First-principles data

formula	space group	system	theory	remark	result
amorphous InGaO_x (In/Ga = 1/2)	-	O atom (of a hydroxyl; neighbours Ga at 2.08 Å (which has 5 O), Ga at 2.13 Å (5 O), In at 2.20 Å (6 O); H at 1.000 Å; 1.0 Å from the defect) at interstitial H (charge +1; as a hydroxyl; nearest metals In at 2.5 Å, In at 2.5 Å, In at 2.7 Å, Ga at 2.7 Å and Ga at 2.7 Å), 1 eV broadening, energy scale calibrated to ZnO's measured peak	r²SCAN with a full core hole	such values missed their lab check; a learned potential made the glass	photon energy at which the O K-edge absorption cross section first reaches 0.25 Mb 533.60 eV; O K-edge XAS centroid (528–548 eV) 539.85 eV; energy of the 1st of 2 peaks in the oxygen K-edge X-ray absorption spectrum 535.0 eV; energy of the 2nd of 2 maxima in the oxygen K-edge X-ray absorption spectrum 540.5 eV
diamond-cubic germanium	Fd-3m	substitutional Pt dopant (Pt_{Ge}), at the measured lattice, charge +1, spin 1/2, about C3v symmetry, nucleus: Ge with 4 Ge at 2.45 Å, 8.05 Å from the atom with the most spin, mean of 3 alike	DD-PBE0 on HSE06 geometries	sensitive to the k-mesh; rough, as it's sensitive to the k-mesh; the isotropic part lacks core polarization	isotropic ⁷³Ge hyperfine constant -7.69 MHz; anisotropic ⁷³Ge hyperfine coupling constant b (A∥ = a + 2b) -0.26 MHz
amorphous In-Zn oxide (In:Zn = 2:1)	-	H atom (neighbours In at 1.85 Å (which has 4 O), In at 1.97 Å (3 O); nearest O at 2.43 and 2.56 Å) at an O vacancy with one H 3.1 Å away (charge -1; as H on metal; the missing O was bonded to 3 In; the metals nearest to the vacant site are In at 1.5 Å, In at 2.1 Å, In at 2.4 Å, Zn at 2.4 Å and In at 3.6 Å)	r²SCAN	such values missed their lab check, which had only other elements; a learned potential made the glass; it may ionize in a larger cell; metals trap two of the electrons, and in HSE06 such forms are almost never as stable as charge +1; includes a lasting rearrangement of the glass	²H quadrupolar coupling constant (C_Q) 0.053 MHz; EFG tensor asymmetry 0.31
amorphous multicomponent oxide with In, Ga and Zn cations in a mole ratio of 1:2:1	-	In atom (bonded to 5 O; 2.97 Å from the defect) at interstitial H (charge +1; as a hydroxyl; nearest metals Ga at 2.5 Å, In at 2.7 Å, In at 3.0 Å, Zn at 3.0 Å and Ga at 3.1 Å)	LAK on r²SCAN geometries	such values missed their lab check, which had only other elements; a learned potential made the glass	quadrupole coupling constant C_Q of ¹¹⁵In -288 MHz
Ag at the (21-31) twin boundary in hcp Ru	-	substituting on the most open Ru site, one solute atom per 0.93 nm²	r²SCAN	this method missed its lab check	segregation energy ΔE_seg from a bulk Ru substitutional site (negative if bound) -0.86 eV
single Ta atom adsorbed on Co(0001) at a biaxial strain of −1.5%	-	-	RPBE	-	shortest distance to an Co atom at the most stable adsorption site 2.27 Å; zad − z_top(clean) at the lowest-energy site 1.73 Å; Bader charge in the most favourable adsorption site 0.70 e; absolute value of the Hirshfeld-projected spin moment on the adatom, most stable site 0.74 μB; ΔE(hcp − fcc) -0.237 eV
solid Nb(C5H15N2Si)(NtBu)(NMe2)2 (C5H15N2Si has SMILES CN(C)[N-][Si](C)(C)C)	-	molecular crystal, space group P21/c, 8 formula units per primitive cell, hypothetical packing copied from the Ta analogue	rev-vdW-DF2	this method missed its lab check on differences between like compounds; this functional's sublimation energies depend on the pseudopotentials	E_sub (no ZPE or thermal corrections) 114.4 kJ/mol; sublimation enthalpy at 298 K from the static energy with a −2RT correction 109.4 kJ/mol; intermolecular cohesive energy (molecules fixed in their crystal conformation) 117.9 kJ/mol; energy change on relaxing an isolated molecule from its crystal geometry -3.5 kJ/mol
zinc-blende GaAs	F-43m	vanadium (V, which isn't a vacancy) on Ga's site, charge -1, spin 3/2, about C3v symmetry, nucleus: As with 3 Ga at 2.42 Å and 1 V at 2.50 Å, 2.5 Å from the atom with the most spin	DD-PBE0 on HSE06 geometries	-	quadrupole coupling constant e²qQ/h of ⁷⁵As -112 MHz; Voronoi atomic spin population ρ -0.005 electrons
amorphous multicomponent oxide with In, Ga and Zn cations in a mole ratio of 4:1:1	-	O atom (bonded to 2 In, 1 Ga and 1 Zn; 2.83 Å from the defect) at an O vacancy holding one H (charge +1; as H on metal; the missing O was bonded to 3 In; nearest metals In at 2.1 Å, In at 2.2 Å, In at 2.9 Å, In at 3.7 Å and In at 3.7 Å)	HSE06 on r²SCAN geometries	such values missed their lab check; a learned potential made the glass	electric quadrupole coupling constant C_Q of the O-17 nucleus 2.82 MHz
PtSSe (Se-Pt-S from the bottom) on HfS2 bilayer midway between AbC AbC and AbC BcA stacking	-	sites lettered from the bottom, anions in capitals, strained to a common lattice	rev-vdW-DF2	not checked against measurements	potential step (top vacuum minus bottom vacuum) -671.1 mV
4H-silicon carbide	-	Ca-on-Si substitution (Ca_{Si}), 4H polytype, charge 0, spin 1, on the quasi-cubic site of Si, about Cs symmetry, nucleus: Si with 4 C at 1.86 to 1.91 Å, 1.86 Å from the atom with the most spin, mean of 4 alike	HSE	the isotropic part lacks core polarization	isotropic part of the ²⁹Si hyperfine tensor 14.2 MHz; A_dip(²⁹Si) (A∥ = A_iso + 2A_dip) 0.26 MHz
Si2H6(a) → SiH3SiH2(a) + H(a) on Si-terminated NbSi2(10-12) predosed to a coverage of 5.2 I atoms/nm²	-	1.53 nm² cell	rev-vdW-DF2	this method missed its lab check on clean surfaces' barriers; the surface itself rearranges; an adsorbed state may be short-lived; the layer rearranges into a higher form than its reference, and a lower one may exist; no saddle, as the path falls straight to the products; the top lies below the separated reactants or products	peak energy of the proposed reaction pathway with respect to the adsorbed reactant -0.03 eV
Ru2Al3	I4/mmm	Hf on Al's site, the lowest of the inequivalent sites, rich limits set by the pure elements or spontaneous vacancies, ignoring other compounds	PBEsol on r²SCAN geometries	not checked against measurements	defect formation energy of dissolved Hf, Ru-rich chemical potentials, bulk Hf reference -1.47 eV; defect formation energy of dissolved Hf, Al-rich chemical potentials, bulk Hf reference -0.36 eV
InGaZnO4 (R3m) with Zr on 4% of the In sites (4.9×10²⁰ cm⁻³)	-	crystal with Ga and Zn in separate layers, periodic array of neutral dopants, at the undoped r2SCAN lattice, no spin-orbit coupling	LAK on r²SCAN geometries	the same calculation in HSE06 missed its lab check	theoretical doping-induced change in the separation of the host-like conduction and valence band edges 0.031 eV
transition state of the gas-phase silylation Pt(acac)2 + SiHCl3 → Pt(SiCl3)(acac) + Hacac	-	singlet path, step 1 of 2; Hacac: acetylacetone (enol), acac: acetylacetonate	ωB97X-D3(BJ)	-	Pt-O bond length (bond that breaks during the reaction) 1.98 Å; Mayer bond order (MBO) of the Pt–O bond cleaved during the reaction 0.93; H-Si bond length (bond that breaks during the reaction) 1.57 Å; Mayer bond order (MBO) of the H–Si bond cleaved during the reaction 0.77; Pt-Si internuclear distance for the bond formed in going from reactants to products 2.49 Å; MBO of the Pt–Si bond that forms in the reaction 0.48
a-HfO2/a-SiO2 stack	-	O atom (bonded to 1 Si at 1.61 Å and 1 Hf at 1.99 Å with an angle of 133°; 3.3 Å from the defect's centre; 0.7 Å into the amorphous SiO2 from the interface) at interstitial H (charge -1; 2.3 Å into the amorphous SiO2 from the interface) in a stack	HSE	one small model of the interface	ground-state intrinsic atomic orbital (IAO) charge on the oxygen atom -0.87 e
reaction Ni(tmeda)Cl2* → Ni(tmeda)Cl* + Cl* on Al/Ni-terminated NiAl(110) precovered with 7.3 CH3 per nm²	-	1.64 nm² cell, tmeda: tetramethylethylenediamine	harmonic transition-state theory on optB88-vdW//rev-vdW-DF2	the same calculation in rev-vdW-DF2 missed its lab check on clean surfaces' barriers; any barrier to entering the layer is left out; only an estimate, as no saddle converged; may be too fast, as any rise to the separated fragments isn't counted	log10 of the unblocked reaction probability per gas-surface encounter at 300 °C (no blocking by the layer) -0.1
gas-phase reaction Ta(N(CH3)2)5 + HCOOH → Ta(N(CH3)2)4(HCOO) + HN(CH3)2	-	-	ωB97X-D3(BJ)	-	length of the reacting Ta–N bond in the first reactant 2.02 Å; Mayer bond order in reactant 1 of the Ta–N bond involved in the reaction 1.10; Hirshfeld stockholder charge of the first reactant's tantalum atom 0.73 e; length of the hydrogen–oxygen bond that reacts in the second reactant 0.97 Å; H–O Mayer bond order in the second reactant (reacting bond) 0.95
gas-phase dissociative electron attachment e⁻ + Sc(allyl)3 → Sc(allyl)2 + allyl⁻	-	-	ωB97M-V//ωB97X-D3(BJ)	not checked against measurements	thermochemical threshold at 0 K 2.49 eV
HfZrO4	Pc	Y on Zr's site next to a vacancy of O, polar orthorhombic phase, Hf and Zr in alternate (001) planes, charge 0, spin 1/2, on the O site with 1 Hf and 2 Zr at a mean 2.11 Å, about C1 symmetry, nucleus: Hf with 6 O at 2.03 to 2.20 Å, with the most spin	PBEsol on HSE06 geometries	-	Voronoi atomic spin population ρ 0.224 electrons
polar orthorhombic (Pca21) ZrO2 with S on 6.25% of the anion sites	-	stress-free, Zr32O60S4 cell, uniform polarization reversal through the tetragonal structure	r²SCAN+rVV10	this method missed its lab check; the tetragonal structure is distorted; real films switch at far lower fields	intrinsic coercive field from max. dE/dP along the path, forward switching 17.4 MV/cm; backward-switching intrinsic Ec, from the steepest gradient of the energy–polarization path 20.4 MV/cm
bare (111)-oriented nickel surface	-	ordered monolayer of the sulfonic acid C12H26O3S (R-SO3H → RSO3* + ½ H2, R = dodecyl), 3.21 molecules per nm², 1 per cell	rev-vdW-DF2	not checked against measurements; uncertain by about 0.2 μB	change in slab spin moment due to the molecular overlayer (ferromagnetic state) 0.2 μB per molecule
Rh(CH3)(PF3)2 + H → Rh(PF3)2 + CH4 reaction with all species adsorbed on Rh(100)	-	-	rev-vdW-DF2	the barrier may be far too high, as the path may not begin at the reactant's lowest pose	Rh-C bond length in the transition state (breaking bond) 2.22 Å; length of the forming C-H bond in the transition state 1.58 Å; magnitude of the TS imaginary frequency with the slab atoms held fixed 830 cm^-1; Bader charge on the adsorbate in the transition state (net) -0.04 e; ZPE correction to the forward barrier 0.02 eV
reactant complex of the gas-phase oxidative addition Ru(Me-amd)2(CO) + CH3OH → RuH(Me-amd)2(CH3O)(CO)	-	singlet; Me-amd: N,N'-dimethylacetamidinate	ωB97X-D3(BJ)	-	S − ΣS(free reactants) at 298 K, 1 bar -173.1 J/(mol K); sum of Hirshfeld atomic charges Σq over the fragment from reactant 1 -0.13 e